Simulation summary

Compound, Space group, System, Theory, Remark, Result
Cu7Si, "Immm, no. 71", -, WC, -, electronic density of states near the Fermi level (within about 0.4 eV) 0.257 states/eV per atom
RuCoGaGe, F-43m, "(110) surface, 4.2 Å film", r2SCAN+rVV10, -, E_vac − E_F 4.73 eV
In2Ga2S3Se3, R3, "neutral S-on-Se antisite, 40-atom cell", HSE, -, calculated maximum gap around the Fermi energy 0.426 eV; calculated HOMO-LUMO gap 0.426 eV
VSe2, -, "I substituting for Se in a sheet, 12.5% I", r2SCAN+rVV10, doubtful, E_vac − E_F 4.79 eV
1T-stannic selenide, -, "Ir_Sn, site fraction 1/9", MACE-MPA-0 (machine-learned potential), doubtful: it includes the strain energy of another functional's geometry, substitution energy E_sub 0.20 eV
BiSnAu3Sb, "Cmcm, no. 63", -, GGA-PBEsol, -, incompressibility 88 GPa
Mo6V, "R-3m, no. 166", "neutral vanadium antisite on the Mo site (next to 8 Mo), calculated in a cell of 28 atoms", GGA-PBEsol, -, electronic density of states near the Fermi level (within about 0.4 eV) 0.556 states/eV per atom
BaKSb, "F-43m, no. 216", "Si_Sb, site fraction 1/8", GGA-PBEsol, -, calculated maximum gap around the Fermi energy 0.728 eV; calculated HOMO-LUMO gap 0.000 eV
Hf3SSe3Te2, "Cm, no. 8", -, optB88-vdW, -, electronic density of states near the Fermi level (within about 0.4 eV) 0.139 states/eV per atom
GeSi2C2Sn, "P63mc, no. 186", "As_Sn, site fraction 1/8", r²SCAN, -, electronic density of states near the Fermi level (within about 0.4 eV) 0.151 states/eV per atom
TiTa2W4, C2/m, "(001) surface, 21.3 Å film", optPBE-vdW, -, E_vac − E_F 4.27 eV
NbHg2F6(10-10) slab, "P-31m, no. 162", t_film = 8.7 Å, r²SCAN, -, surface energy per unit area 0.24 J/m^2
Co3FeSc2, -, "(10-10) surface slab, ~8 Å thick, indexed on the ordered crystal's axes", r²SCAN, -, electronic density of states near the Fermi level (within about 0.2 eV) 0.764 states/eV per atom; spin polarization ratio near the Fermi energy -35.76 %; largest atomic spin magnetic moment 2.713 Bohr magnetons
Sn2NiCo3Y4, "Cm, no. 8", -, r²SCAN, -, formation energy from the elements -0.45 eV atom⁻¹
Ni4ScMg3(110) slab, "P4/mmm, no. 123", t_film = 8.7 Å, BLYP, -, electronic density of states near the Fermi level (within about 0.2 eV) 0.492 states/eV per atom
Pd5Te, "C2/m, no. 12", -, r²SCAN, -, volume 16.2 A^3/atom